Simulation summary

crystal & space group & functional & mean bond length at the Os site for 6-fold coordination [Å] & mean bond length at the Ru site for 6-fold coordination [Å] \\
\hline
Os3RuSe4Te4 & C2/m & r2SCAN meta-GGA & 2.568 & 2.562 \\